Computed values

With r²SCAN+SOC, we obtain for SrRhGa (P4/nmm) (remark: doubtful: it includes the strain energy of another functional's geometry) a formation energy from the elements of -0.70 eV per atom.

Calculations on Y2Ag2Mg2Ga (Cm) with PET-MAD-S 1.6 (machine-learned potential) yield a formation energy from the elements of -0.33 eV per atom.

Calculations on NbCoP (Pnma) with SevenNet-l3i5 (machine-learned potential) yield a formation energy from the elements of -0.92 eV per atom.

Calculations on K2AgVS4 (Fddd) with PET-MAD-S 1.6+D3(BJ) (machine-learned potential) yield a formation energy from the elements of -1.18 eV per atom.

With r2SCAN meta-GGA, we obtain for Ru4Co3Ir5 (C2) a formation energy from the elements of 0.06 eV per atom.

Calculations on a sheet of InSb5Te9 (Cm) (1 layer) with rVV10 yield a formation energy from the elements of -0.05 eV per atom.

Calculations on SnGe3STeSe2 (Pm) with AM05 yield a formation energy from the elements of -0.26 eV per atom.

Calculations on CsO3 (P2_1/c) with SOGGA (remark: doubtful: it includes the strain energy of another functional's geometry) yield a formation energy from the elements of -0.66 eV per atom.

Calculations on MgTaN2 (I41/amd) with HSE06 hybrid DFT (remark: doubtful: it includes the strain energy of another functional's geometry) yield a formation energy from the elements of -1.16 eV per atom.

With mBEEF, we obtain for Ca2SiTeSe3 (Amm2) a formation energy from the elements of -1.18 eV per atom.

With WC, we obtain for Rb2PdCl3I (Amm2) (remark: doubtful: it includes the strain energy of another functional's geometry) a formation energy from the elements of -1.35 eV per atom.

With r2SCAN meta-GGA, we obtain for Magnéli phase Ti6O11 (P-1) a formation energy from the elements of -3.29 eV per atom. When it is measured, the formation enthalpy is -5248.1 kJ/mol (298 K).

Calculations on Y3Zn2Ag (P-3m1) with PET-OMAD-S (machine-learned potential) yield a formation energy from the elements of -0.35 eV per atom.

Calculations on orthorhombic AgInS2 with r2SCAN meta-GGA yield a formation energy from the elements of -0.58 eV per atom.

Calculations on Ru4Pd2Ni2Si7Ge (Cm) with PET-OMat-S (machine-learned potential) yield a formation energy from the elements of -0.51 eV per atom.

With r²SCAN+D3(BJ), we obtain for an atomically thin sheet of HfZr2Se3Te3 (Cm) (1 layer) a formation energy from the elements of -1.20 eV per atom.

Calculations on Mg6Cd2Zn4Te3S9 (Pm) with TM (remark: doubtful: it includes the strain energy of another functional's geometry) yield a formation energy from the elements of -0.88 eV per atom.

Calculations on ScIn3Ga2Al4N10 (C2) with r2SCAN meta-GGA yield a formation energy from the elements of -0.97 eV per atom.

Calculations on Ti2Mn3Si (P6_3/mmc) with PET-OMat-S (machine-learned potential) yield a formation energy from the elements of -0.54 eV per atom.

Calculations on Cu3SbTe4 (I-42m) with DFT-LDA (remark: doubtful: it includes the strain energy of another functional's geometry) yield a formation energy from the elements of 0.00 eV per atom.

With HSE06 hybrid DFT, we obtain for Y4Sn3Si5 (C2) a formation energy from the elements of -0.43 eV per atom.

With DFT (PBEsol), we obtain for Ba2CdAs2 (Ibam) a formation energy from the elements of -0.90 eV per atom.

Calculations on K2AgAuZrTe4 (C222) with SCAN+rVV10 yield a formation energy from the elements of -0.84 eV per atom.

Calculations on FeNi6 (Immm) with r2SCAN meta-GGA (remark: doubtful: it includes the strain energy of another functional's geometry) yield a formation energy from the elements of -0.04 eV per atom.